Compound & System & Functional & Remark & Result \\
\hline
amorphous Ga-Zn oxide (Ga:Zn = 1:2) & nearest metal to an H on metal at interstitial H (charge -1) & HSE06 ΔSCF on r2SCAN geometries & not checked against measurements; a learned potential made the glass; some sites include a lasting rearrangement of the glass; most sites probably have a lower form & intersite spread in the chemical shift of the Zn 2p photoelectron binding energy (1σ, restricted to the 6 sites where that atom is Zn) 0.36 eV \\
amorphous InGaZnO$_4$ generated with a cooling rate of 270 K/ps & metal with a share of the trapped electrons at interstitial H (charge -1; with two electrons trapped on metals) & LAK ΔSCF on r2SCAN geometries & not checked against measurements; a learned potential made the glass; most sites may ionize in a larger cell; some sites include a lasting rearrangement of the glass; most sites are probably less stable than at charge +1 & intersite spread in the chemical shift of the Zn 2p photoelectron binding energy (1σ, restricted to the 7 sites where that atom is Zn) 0.40 eV \\